Simulation summary

crystal & space group & system & method & remark & r2SCAN adsorption energy of C relative to that of O [eV] \\
\hline
Ni$_{4}$Nb$_{5}$P$_{4}$ & I4/m & - & DFT (r2SCAN) & +4.08 eV and +3.10 eV on other faces & 4.03 \\
Nb4W2Mo3 & I4/mmm & slab: large & DFT (r2SCAN) & +3.22 eV on another face & 2.57 \\